## MgBe2PN (C2/m, No. 12)
PBEsol results
energy of mixing from MgBe2N2 and MgBe2P2 in the P-3m1 structure: 236.0 meV/atom